{"formula": "HfV2N", "sg": "P4/nmm", "xc": "PET-OMat-S (machine-learned potential)", "bulk modulus B0 [GPa]": 201}
{"formula": "NiAs-type TiAs", "sg": "P63/mmc", "case": "at 8 GPa", "xc": "vdW-DF3-opt1", "density of electronic states g(E) within roughly 0.2 eV on either side of the Fermi level [states/eV per atom]": 0.768, "average Fermi velocity [10⁵ m/s]": 3.130}
{"formula": "ZnLa2Si", "sg": "Amm2", "xc": "BEEF-vdW", "average volume per atom [Å³/atom]": 26.8}
{"formula": "Ag2Al2Se2TeS", "sg": "P1", "case": "at 4 GPa", "xc": "r2SCAN", "a [Å]": 5.776, "b-axis lattice constant [Å]": 6.093, "cell parameter along the c axis [Å]": 6.717, "calculated density [g/cc]": 5.227, "mean nearest-neighbour distance [Å]": 2.378, "shortest S–neighbor distance in the first coordination shell [Å]": 2.245}
{"formula": "In4Au2Ni", "sg": "R-3m", "xc": "AM05", "remark": "doubtful: it includes the strain energy of another functional's geometry", "enthalpy of formation [eV/atom]": -0.16}
{"formula": "Sc5LaN6", "sg": "P-3m1", "xc": "r²SCAN+SOC", "average volume per atom [Å³/atom]": 12.4}
{"formula": "Zn2SbBr", "sg": "I-42d", "xc": "PBEsol", "remark": "without LO-TO splitting", "highest-frequency Γ mode without LO–TO splitting [1/cm]": 241}
{"formula": "ZrTl2Cl4IBr", "sg": "Cm", "xc": "r2SCAN", "highest Γ-point phonon frequency of the simulation cell [1/cm]": 307.3, "mixing enthalpy with respect to C2/m Tl2ZrCl4Br2 and C2/m Tl2ZrCl4I2 [meV/atom]": 2.549}
{"formula": "Ni2Co3Ru", "sg": "P3m1", "xc": "PET-OMat-S (machine-learned potential)", "elastic stiffness constant C44 [GPa]": 82.90, "νH": 0.286, "longitudinal wave velocity of the polycrystalline aggregate [km s⁻¹]": 5.832, "shear sound speed (polycrystalline) [km s⁻¹]": 3.190, "elastic-constant Debye temperature TD [K]": 469.7}
{"formula": "V2C", "sg": "R-3m", "xc": "HSE06", "remark": "without LO-TO splitting", "highest-frequency Γ mode without LO–TO splitting [1/cm]": 712}
{"formula": "Sr2Si2As3P", "sg": "C2", "xc": "HISS", "remark": "doubtful", "CBM effective mass [mₑ]": 0.38}
{"formula": "KNa2As", "sg": "R3m", "xc": "r2SCAN", "enthalpy of formation [eV/atom]": -0.48}
{"formula": "LuGeS", "sg": "P4/nmm", "xc": "r2SCAN", "phonon-induced electrical resistivity parallel to the basal plane at 300 K [uOhm cm]": 14.25, "phonon-limited resistivity along the c axis at 300 K [uOhm cm]": 258.3, "electron-phonon interaction constant lambda": 0.569, "electronic mean free path at T = 300 K [nm]": 7.720}
{"formula": "Ga2Si2O7", "sg": "C2/m", "case": "with the lattice vectors of In2Si2O7", "xc": "PBEsol+D3", "calculated band gap [eV]": 1.89}
{"formula": "Nb2C", "sg": "P-3m1", "case": "+1.6% equibiaxial strain in (10-10)", "xc": "MS-B86bl", "average volume per atom [Å³/atom]": 14.3}
{"formula": "CdHgZn2Se4", "sg": "P-42m", "case": "+4.5% shear strain between [110] and [001]", "xc": "PBEsol", "remark": "without LO-TO splitting", "highest-frequency Γ mode without LO–TO splitting [1/cm]": 205}
{"formula": "AlMg2AgS4", "sg": "I-42m", "xc": "PET-MAD-S 1.6 (machine-learned potential)", "enthalpy of formation [eV/atom]": -1.31}
{"formula": "Ba2GeO4", "sg": "I4/mmm", "xc": "HISS", "remark": "without LO-TO splitting", "highest-frequency Γ mode without LO–TO splitting [1/cm]": 572}
{"formula": "gamma-Mg2SiO4", "xc": "r2SCAN", "a [Å]": 8.062, "calculated density [g/cc]": 3.567, "mean nearest-neighbour distance [Å]": 1.778, "shortest Mg–neighbor distance in the first coordination shell [Å]": 2.063, "longest Mg bond length in the first coordination shell [Å]": 2.063, "measured": "a = 8.085 Å (spinel), density 3.56 g/cm³ (ringwoodite, calculated (X-ray) density, Mg end-member)"}
{"formula": "Sn2CdPbTe4", "sg": "P2/m", "case": "uniaxially strained by -1.6% along [001]", "xc": "PET-OMat-S (machine-learned potential)", "average volume per atom [Å³/atom]": 32.4}
{"formula": "Fe5Ga", "sg": "Cmmm", "case": "-1.6% biaxial strain in the (001) plane", "xc": "r2SCAN", "lowest optical phonon frequency at Γ (imaginary shown as negative) [1/cm]": 121.7}
{"formula": "ZrHfCN", "sg": "Pmn21", "xc": "PET-MAD-S 1.6 (machine-learned potential)", "lowest optical phonon frequency at Γ (imaginary shown as negative) [1/cm]": 57.06}
{"formula": "SrBa3SSe3", "sg": "Pmmm", "xc": "r²SCAN+D3(BJ)-ATM", "εs": 12.2}
{"formula": "Zn3MgTe4", "sg": "P-43m", "case": "+1.5% equibiaxial strain in (110)", "xc": "PBEsol", "average volume per atom [Å³/atom]": 29.8}
{"formula": "InCu4Co", "sg": "F-43m", "xc": "PET-OMat-S (machine-learned potential)", "remark": "not the ground state", "average volume per atom [Å³/atom]": 13.5}
{"formula": "Cu2LiNaBr4", "sg": "I222", "xc": "HSE06", "lowest optical phonon frequency at Γ (imaginary shown as negative) [1/cm]": 32.07}
{"formula": "In2ZnCu2Se4S", "sg": "Cm", "xc": "SevenNet-0 (machine-learned potential)", "Voigt–Reuss–Hill shear modulus [GPa]": 16.84, "VRH-averaged elastic modulus E [GPa]": 45.48, "highest Γ-point phonon frequency of the simulation cell [1/cm]": 266.8, "mixing enthalpy with respect to Cm Cu2ZnIn2S5 and Cm Cu2ZnIn2Se5 [meV/atom]": 0.825, "νH": 0.350, "longitudinal wave velocity of the polycrystalline aggregate [km s⁻¹]": 3.731}
{"formula": "PdOsSb", "sg": "F-43m", "xc": "HSE06", "density of electronic states g(E) within roughly 0.2 eV on either side of the Fermi level [states/eV per atom]": 0.393, "average Fermi velocity [10⁵ m/s]": 8.262, "Voigt–Reuss–Hill shear modulus [GPa]": 61.05, "VRH-averaged elastic modulus E [GPa]": 165.0, "elastic stiffness constant C11 [GPa]": 260.5, "elastic stiffness constant C12 [GPa]": 147.4}
{"formula": "Be2SrP2", "sg": "P-3m1", "xc": "PET-OMat-S (machine-learned potential)", "remark": "without LO-TO splitting", "highest-frequency Γ mode without LO–TO splitting [1/cm]": 508}
{"formula": "V2Ba2Se2OF2", "sg": "I4/mmm", "case": "uniaxially strained by +0.75% along [100]", "xc": "HSE06", "remark": "not the ground state", "calculated band gap [eV]": 1.66}
{"formula": "Ru2Ni", "sg": "P-3m1", "xc": "SG4", "density of electronic states g(E) within roughly 0.2 eV on either side of the Fermi level [states/eV per atom]": 1.397, "average Fermi velocity [10⁵ m/s]": 3.619, "Voigt–Reuss–Hill shear modulus [GPa]": 145.4, "VRH-averaged elastic modulus E [GPa]": 373.8, "elastic stiffness constant C11 [GPa]": 531.0, "elastic stiffness constant C12 [GPa]": 222.1}
{"formula": "Zr2InAl", "sg": "P4/mmm", "case": "+1% biaxial strain in the (100) plane, other dimensions held", "xc": "PET-MAD-S 1.6 (machine-learned potential)", "remark": "without LO-TO splitting", "highest-frequency Γ mode without LO–TO splitting [1/cm]": 301}